Computed values

Calculations on ordered KSbTe0.5S1.5 [P1] with r²SCAN + spin-orbit coupling yield a hole-band spin splitting of 27 meV, a VB spin-splitting coefficient α of 0.30 eV Å, a conduction-electron spin splitting of 18 meV and a CB spin-splitting coefficient α of 0.43 eV Å.